Computed values

Formula	Functional	Remark	Log10 of the rate constant in cm³ molecule⁻¹ s⁻¹ (100 °C, high-pressure limit)	Log10 of the rate constant in cm³ molecule⁻¹ s⁻¹ (200 °C, high-pressure limit)	Log10 of the rate constant in cm³ molecule⁻¹ s⁻¹ (300 °C, high-pressure limit)	Log10 of the rate constant in cm³ molecule⁻¹ s⁻¹ (400 °C, high-pressure limit)
reaction of WCl5 with PH3 to form W(PH2)Cl4 and HCl in the gas phase	transition-state theory with Eckart tunneling on PW6B95-D3(BJ)//ωB97X-D3(BJ)	the same calculation in ωB97M-V missed its lab check on rates; strong spin-orbit coupling is left out	-23.1	-21.1	-19.7	-18.7